1. Si, chlorine–antimony complex (Clᵢ–Sb_Si), overall spin moment 1 μB when the defect charge is +1, 0 μB when it is 0, metastable arrangement when it is +1: DFT-HSE06 (remark: it has rearranged away from the named sites; one charge is never the lowest (negative U); the pair isn't bound at some charges; such barriers missed their lab check, and real ones can be far lower) Marcus barrier for conduction-band electron capture by the +1 charge state 0.48 eV, Marcus hole-capture barrier, q = 0 0.14 eV
2. reduced-density amorphous InGaZnO₄ (ρ = 5.24 g cm⁻³), Zn atom (bonded to 4 O; 3.40 Å from the defect) (the lower in coupling of 2 such) at interstitial H (charge -1; as a hydroxyl; nearest metals Zn at 2.4 Å, Zn at 2.4 Å, Ga at 2.7 Å, In at 3.0 Å and Zn at 3.4 Å): LAK on r²SCAN geometries (remark: such values missed their lab check; a learned potential made the glass; metals trap two of the electrons, and in HSE06 such forms are almost never as stable as charge +1; includes a lasting rearrangement of the glass) ⁶⁷Zn quadrupolar coupling constant C_Q -33.7 MHz
3. gaseous ZrF4(NCMe), name: (acetonitrile)tetrafluorozirconium: B2GP-PLYP-D3(BJ)//ωB97X-D3(BJ) (remark: not checked against measurements) vertical ionization potential 13.49 eV, adiabatic ionisation energy to the rearranged cation 11.22 eV, AEA 0.63 eV, VDE of the anion 2.28 eV
4. aqueous Si-Ge scission with H₃PO₄ as the etching species (Si(GeH₃)(OH)₂-GeH₃ cluster for SiGe), extra explicit waters: 3, etchant: 1 M, mechanism: associative: ωB97M-V/SMD//B3LYP-D4 (remark: this method missed its lab check; ωB97M-V's barriers for Ge and SiGe are far above those from measured etch rates) gas-phase electronic contribution to ΔG‡ at 25 °C -57.5 kJ mol⁻¹, continuum solvation term of the activation Gibbs energy ΔG‡ at 25 °C 66.6 kJ mol⁻¹, ΔZPE‡ at 25 °C 8.6 kJ mol⁻¹, thermal enthalpy correction to ΔG‡ (excluding ZPE) at 25 °C -5.1 kJ mol⁻¹, entropic contribution (−TΔS‡) to the Gibbs free energy of activation at 25 °C 67.1 kJ mol⁻¹
5. free pair of neutral oxygen and mercury atoms, lowest-lying state found, rV(r)/(Z_1Z_2) in atomic units: scalar-relativistic r²SCAN (remark: not checked against measurements) interatomic screening function at 1.8 Å separation -3.84e-05, interatomic screening function at 2 Å separation -0.000123
6. the Si adatom on Si/Ti-terminated C54 TiSi2(100), ideal cut, with a the shortest axis and c the longest: DFT-r2SCAN (remark: not checked against measurements; this ideal face wouldn't be stable in equilibrium) effective formation energy for the stoichiometric composition of the bulk at 300 °C, relative to that bulk -1.26 eV
7. gaseous BCl(PH3), name: chloro(phosphine)boron: ωB97M-V//ωB97X-D3(BJ) (remark: a ground state's spin is unsure) root-mean-square orbital radius r_rms of the electron removed by vertical ionization 2.0 Å
8. SiFI₃* → SiI₃* + F* on the Si-terminated tetragonal MoSi₂(112) surface: r²SCAN+rVV10//rev-vdW-DF2 (remark: not checked against measurements; an adsorbate has partly split) ΔrE for separately adsorbed species -0.52 eV
9. adsorbate-free α-Al₂O₃(0001), ordered monolayer of the sulfonic acid C18H38O3S (R-SO3H → RSO3* + H*, R = octadecyl, H* on a surface anion): BEEF-vdW on rev-vdW-DF2 geometries (remark: this kind of calculation missed its lab check) coverage Γ of lowest E per molecule (tested at 2.56, 3.41 and 5.11) 3.41 molecules/nm²
10. amorphous 3:2:1 indium-gallium-zinc oxide, O atom (bonded to 1 In and 2 Ga; 2.69 Å from the defect) at an O vacancy (charge 0; the missing O was bonded to 2 In and 1 Ga; nearest metals In at 1.7 Å, In at 1.8 Å, Ga at 2.4 Å, In at 3.0 Å and Ga at 3.4 Å): DFT-r2SCAN (remark: such values missed their lab check; a learned potential made the glass) oxygen-17 quadrupolar coupling C_Q 5.35 MHz, quadrupolar asymmetry parameter ηQ 0.67
11. amorphous 3:1:1 indium-gallium-zinc oxide, 14 Zn atoms, sample 1, generated by quenching, no defect introduced: LAK on r²SCAN geometries (remark: such values missed their lab check; a learned potential made the glass) mean absolute ⁶⁷Zn quadrupolar coupling constant C_Q over all sites 23.0 MHz, mean absolute ⁶⁷Zn quadrupolar coupling constant C_Q over the 10 sites coordinated by 4 O atoms 20.7 MHz, mean absolute ⁶⁷Zn quadrupolar coupling constant C_Q over the 3 sites coordinated by 5 O atoms 22.8 MHz
12. WOCl₄ on β-Si₃N₄(0001) with surface coverages of 6.0 NH₂/nm² and 6.0 NH/nm², molecular adsorption, coverage 0.67 nm⁻²: r²SCAN+rVV10 (remark: the gap nearly closes, so it's sensitive to the cell and method) shortest bond length between an W atom of the adsorbate and an N atom of the surface 2.22 Å, d_min(H···O) for N-H···O hydrogen bonds donated by the surface 2.05 Å, largest Δd(W-Cl) on adsorption 0.174 Å, largest Δd(W-O) on adsorption 0.028 Å